First-principles data

Calculations on interstitial H in amorphous InGaZnO4 (mean over samples) with DD-PBE0 + transition-state theory with r2SCAN prefactors (remark: a learned potential made the glass; the activation energy is too high, to judge by measurements) yield a log10 of the effective defect diffusivity in cm²/s at 100 °C, Fermi level at the conduction band minimum, including trapping at charge -1 of -19.7, a log10 of the effective defect diffusivity in cm²/s at 200 °C, Fermi level at the conduction band minimum, including trapping at charge -1 of -15.8, a log10 of the effective defect diffusivity in cm²/s at 300 °C, Fermi level at the conduction band minimum, including trapping at charge -1 of -13.3 and a log10 of the effective defect diffusivity in cm²/s at 400 °C, Fermi level at the conduction band minimum, including trapping at charge -1 of -11.5.

Calculations on a free-standing (111) slab of polar orthorhombic (Pca21) HfO2 with 2 cation layers (polar axis c, in-plane lattice relaxed, with areas as cut, bare, faces named by its polarization as cut) with r2SCAN+rVV10 (remark: not checked against measurements; the film left that phase as it relaxed, and what it became depends on the search) yield a mean bond length of oxygen with 3 cation neighbours on the positively polarised face of 2.11 Å, a mean QTAIM charge of O with 3 nearest-neighbour cations at the polarisation's positive face of -1.31 e, a mean bond length of oxygen with 4 cation neighbours on the positively polarised face of 2.16 Å and a mean QTAIM charge of O with 4 nearest-neighbour cations at the polarisation's positive face of -1.34 e.

With hybrid DFT (HSE06), we obtain for Co on Si's site in 4H-SiC (P63mc) (4H polytype, charge -2, spin 3/2, on the hexagonal site of Si, about C3v symmetry, nucleus: Si with 4 C at 1.82 to 1.91 Å, 3.07 Å from the atom with the most spin, mean of 3 alike) (remark: the isotropic part lacks core polarization) an isotropic hyperfine constant a(²⁹Si) of -3.73 MHz and an anisotropic part b of the silicon-29 hyperfine interaction (where A∥ = a + 2b) of -0.53 MHz.

With r2SCAN+rVV10, we obtain for MoCl5 adsorbed on a full inhibitor layer of butanethiol (bound by BuSH + OH* → C4H9S* + H2O; 2.7 per nm²) on non-crystalline TiO2 with 4.1 surface OH groups per square nanometer (1.46 nm² cell) (remark: not checked against measurements; one patch of a glass that a learned potential made) an E_ads of the molecule (negative = bound) of -1.62 eV.

With PBEsol + Landauer transport, we obtain for the (11-24)[1-100] symmetric tilt grain boundary in AlB2-type TiB2 (remark: the same calculation in r2SCAN missed its lab check on pure metals' clean boundaries; a lower structure may exist) an area-normalized resistance of 5.55 fΩ m², an average electron reflection coefficient of 62.9 % and a Landauer G/A of 0.1135 ×10¹⁵ S/m².

Calculations on a free-standing 0.72 nm thick (0001) film of TaN (P-6m2) (5 atomic layers, both faces Ta-terminated) with DFT (r2SCAN) (remark: this method missed its lab check on elements' work functions; magnetic here, unlike the bulk, perhaps spuriously) yield a work function Φ of 5.18 eV.

Calculations on the SiFI2 + Br⁻ channel of DEA to gaseous SiFBrI2 with PBE0-D3(BJ)//ωB97X-D3(BJ) (remark: not checked against measurements) yield a 0 K thermochemical threshold energy of 0.46 eV.

With optB88-vdW//rev-vdW-DF2, we obtain for breakdown of CNH2 already adsorbed on Al/Ir-terminated IrAl(110) into NH2* and adsorbed C (remark: the same calculation in rev-vdW-DF2 missed its lab check; the surface itself rearranges) an activation energy from the adsorbed reactant of 1.50 eV.

Calculations on a single Ru adatom at an A step (with a square microfacet), with Al in every third site of its edge, of Ru(0001) with RPBE (remark: the added element's arrangement is assumed) yield an adatom energy at the step bottom relative to the terrace of -0.994 eV.

Calculations on bulk SiGe (F-43m) in which 3.12% of the silicon sites are occupied by carbon (impurity density 7.3×10²⁰ cm⁻³) (ordered alloy, periodic array of neutral dopants, at the undoped r2SCAN lattice, no spin-orbit coupling) with LAK on r2SCAN geometries (remark: not checked against measurements) yield an electron–dopant scattering potential (rms matrix element × cell volume) for states 0.57 Å⁻¹ apart and 0.04 eV from the band edge of 6 eV Å³.

With transition-state theory on optB88-vdW//r2SCAN+rVV10, we obtain for the reaction N-H* + Ru(EtCp)(NC4H4) → N-Ru(EtCp)* + pyrrole (Ru(EtCp)(NC4H4) = (ethylcyclopentadienyl)(pyrrolyl)ruthenium) on β-phase Si3N4(0001) covered by 6.0 OH and 6.0 NH per nm² (1.50 nm² cell, gas at 10 Pa) (remark: r2SCAN+rVV10 missed its lab check on sticking probabilities; a higher saddle may lie on the way; other bonds change too; the saddle may be that of another motion; the slab has a lower form; with estimated vibrations) a log10 of the net rate per site in s⁻¹ at 150 °C, ignoring competing reactions of -6.7, a log10 of the net rate per site in s⁻¹ at 250 °C, ignoring competing reactions of -4.6, a log10 of the net rate per site in s⁻¹ at 350 °C, ignoring competing reactions of -3.3 and a log10 of the net rate per site in s⁻¹ at 450 °C, ignoring competing reactions of -2.4.

Calculations on an isolated pair of neutral N and K atoms (lowest electronic state found, relative to the separate atoms) with scalar-relativistic r2SCAN (remark: not checked against measurements) yield an interaction energy ΔE_int at 0.1 Å of 9891.1 eV, an interaction energy ΔE_int at 0.125 Å of 6954.0 eV, an interaction energy ΔE_int at 0.15 Å of 5142.7 eV, an interaction energy ΔE_int at 0.2 Å of 3063.1 eV, an interaction energy ΔE_int at 0.25 Å of 1940.3 eV and an interaction energy ΔE_int at 0.3 Å of 1287.8 eV.

With hybrid DFT (HSE06), we obtain for interstitial H next to interstitial H in rhombohedral LaAlO3 (R-3c) (in its lowest form at each charge) (remark: rough, as the host's stress is far from linear; it may have changed its form; not checked against measurements) a change in defect formation energy at -2% biaxial strain in the (001) plane for charge state 0 of 235 meV and a change in defect formation energy at +1% strain under uniaxial stress along [100] for charge state 0, most favorable orientation of -36 meV.

With ωB97X-D3(BJ), we obtain for gaseous Si(SiH3)F3⁺ (doublet, cation of: trifluoro(silyl)silane) a ZPVE of 0.899 eV, a min. harmonic vib. freq. of 78 cm^-1 and a highest harmonic frequency of 2324 cm^-1.

With rev-vdW-DF2, we obtain for CH2CH2OH adsorbed on Rh(111) precovered with 6.0 Cl per nm² (1.01 nm² cell) a total net Bader charge summed over the adsorbate atoms of -0.03 e, a work function shift upon adsorption of -0.24 eV and a maximum harmonic vibrational wavenumber of the adsorbate of 3120 cm^-1.

With scalar-relativistic MP2, we obtain for an isolated system of one neutral nitrogen atom and one neutral indium atom (lowest electronic state found, spin-unrestricted) (remark: unlike r2SCAN's) a N_α − N_β at R = 1.6 Å of 0.00.

With optB88-vdW//rev-vdW-DF2, we obtain for the reaction of adsorbed hfac with adsorbed HCOOH to give adsorbed Hhfac and adsorbed HCOO on Ir(111) (Hhfac: hexafluoroacetylacetone (enol), hfac: hexafluoroacetylacetonate) (remark: not checked against measurements) a reaction energy relative to isolated adsorbed species, without coadsorbate interactions of -0.65 eV.

Calculations on splitting of Ti(NH2)(HI)I2* into Ti(NH2)I2* + HI* on the mixed nitrogen/titanium-terminated TiN(100) surface with harmonic transition-state theory on r2SCAN+rVV10//rev-vdW-DF2 (remark: the same calculation in rev-vdW-DF2 missed its lab check on barriers; the path may not begin at the reactant's pose) yield a common logarithm of the rate constant of the back reaction in s⁻¹ per site, at 300 °C and unit coverages of 12.0.

With CCSD(T)//ωB97X-D3(BJ), we obtain for the GeF(OH) + F⁻ channel of DEA to gaseous GeF2(OH) (remark: not checked against measurements) a 0 K thermochemical threshold energy of -0.39 eV.

Calculations on the gas-phase dissociative ionization e⁻ + SeH(vinyl) → SeH⁺ + C2H3 + 2 e⁻ with r2SCAN-D4//ωB97X-D3(BJ) (remark: not checked against measurements) yield a 0 K thermochemical threshold energy of 12.79 eV.

With rev-vdW-DF2//r2SCAN+rVV10, we obtain for tetrakis(dimethylamido)hafnium adsorbed on a full inhibitor layer of diethyl sulfide (bound by Et2S → C2H5S* + C2H5*; 2.7 per nm²), less one molecule per cell, on bare W(110) surface (1.48 nm² cell) (remark: not checked against measurements) an E_ads of the molecule (negative = bound) of -0.80 eV.

With RPBE, we obtain for Pt ad-cluster of 6 atoms on Co(0001) (lowest form found, unreacted with the surface) (remark: the same calculation in r2SCAN+rVV10 missed its lab check; a larger cell may hold a lower, longer shape) a −E_form per atom of the adsorbed cluster, relative to isolated adatoms (positive = stable) of 0.36 eV, a detachment energy of one atom to an isolated adatom of 0.81 eV, an E_f/atom, referenced to the bulk metal of 0.07 eV, a cluster binding energy per atom with respect to atoms in vacuum (> 0 if bound) of 4.76 eV, a dissociation energy into adsorbed 4-atom and 2-atom clusters of 0.99 eV and a dissociation energy into adsorbed 3-atom and 3-atom clusters of 0.61 eV.

Calculations on the transition state for B diffusion into Al-terminated RuAl(100) (1.4 B atoms/nm², between its most stable site on the surface and that up to 2.15 Å deep) with rev-vdW-DF2 yield a lower transverse-mode frequency of boron in the rigid-lattice approximation of 553 cm^-1 and a vibrational wavenumber of B in the frozen host (upper of two modes normal to the path) of 854 cm^-1.

Calculations on the gas-phase dissociation Rh(allyl)(CO)⁺ → Rh(allyl)⁺ + CO with ωB97M-V//ωB97X-D3(BJ) (remark: not checked against measurements) yield a dissociation energy at 0 K of 1.38 eV.

With RPBE + defect scattering theory, we obtain for off-center C on Al's site in Al3 Ni2 (No. 164) (the 2d Al site) (remark: not checked against measurements) a Δρ_0,avg/c in the dilute limit of 15.7 μΩ cm per at.%.

With ωB97M-V//ωB97X-D3(BJ), we obtain for the gas-phase dissociation SiH2(SH) → SiH(SH) + H (remark: not checked against measurements) a ΔE_diss(0 K) of 2.16 eV.

With PBE0-D3(BJ)/SMD//B3LYP-D4 with no outer waters and a literature proton hydration energy, we obtain for the proton-assisted ligand exchange of aqueous [MoO2Cl(OH)(H2O)2] with Cl⁻ ([MoO2Cl(OH)(H2O)2] + Cl⁻ + H⁺ ⇌ [MoO2Cl2(H2O)2] + H2O) (remark: not checked against measurements, and ωB97M-V/SMD's mean absolute error on binding constants is 8.1 log units) a decimal logarithm of the equilibrium constant K at 25 °C of 6.2.

With optB88-vdW on rev-vdW-DF2 geometries, we obtain for an ordered monolayer of the phosphonic acid C18H39O3P (R-PO(OH)2 → RPO3H* + ½ H2, R = octadecyl) on bare Cu(111) (3.64 molecules per nm², 1 per cell) (remark: not checked against measurements; noisy by about 0.05 eV) a work function of the unfunctionalized surface of 5.10 eV.

With DFT (r2SCAN), we obtain for diffusion of interstitial Na in alpha-quartz silica (No. 154) (path: the lowest for long-range travel along one line, charge +1) (remark: not checked against measurements) a diffusion barrier at -1.5% volume change under isotropic (hydrostatic) strain of 0.074 eV, a diffusion barrier at +1.5% volume change under isotropic (hydrostatic) strain of 0.067 eV, a migration energy at -2% biaxial strain in the (001) plane of 0.081 eV, a migration energy at +2% biaxial strain in the (001) plane of 0.063 eV, a migration energy at -1% strain under uniaxial stress along [100], most favorable orientation of 0.101 eV and a migration energy at +1% strain under uniaxial stress along [100], most favorable orientation of 0.059 eV.

Calculations on an interstitial H2 molecule in 1:1:4 amorphous In-Ga-Zn oxide (ratio In:Ga:Zn) (mean over sites beside voids) with HSE06 (relaxed in HSE06) + transition-state theory with r2SCAN prefactors (remark: a learned potential made the glass; not checked against measurements) yield a log10(Γ/s⁻¹) of the minimum-barrier H2 → H(metal) + hydroxyl transition, q = 0, T = 100 °C of 7.5, a log10(Γ/s⁻¹) of the minimum-barrier H2 → H(metal) + hydroxyl transition, q = 0, T = 250 °C of 8.8 and a log10(Γ/s⁻¹) of the minimum-barrier H2 → H(metal) + hydroxyl transition, q = 0, T = 400 °C of 9.5.

Calculations on the reaction Si(nPr)(OMe)3 → SiC5H13O2* + CH2O* + H* (in which further bonds part too; Si(nPr)(OMe)3 = trimethoxy(propyl)silane) on bare Mo(110) surface (1.12 nm² cell) with r2SCAN+rVV10 yield a transition-state Bader charge of the reacting C atom of 0.30 e and a transition-state Bader charge of the reacting H atom of -0.15 e.

With HSE06-D3(BJ)//r2SCAN+rVV10, we obtain for the reaction SiH3CH3(g) → SiH3* + CH3* (dissociative adsorption; SiH3 goes to the Si rest atom and CH3 to the Si adatom) at an adatom and the nearest rest atom (bare Si and bare Si) on clean Si(111)-2×2 with adatoms (1.54 nm² cell) (remark: its k-points omit Γ, so the gap may be too wide) a computed HOMO–LUMO gap of the thin slab before reaction (including surface states) of 1.11 eV, an energy of the slab's highest occupied state with respect to vacuum prior to reaction of -5.26 eV, a slab LUMO energy relative to vacuum before the reaction step of -4.16 eV, a computed thin-slab band gap including surface states at the transition state of 1.08 eV and a computed gap between the highest occupied and lowest unoccupied levels of the thin slab bearing the adsorbed products (surface states included) of 1.01 eV.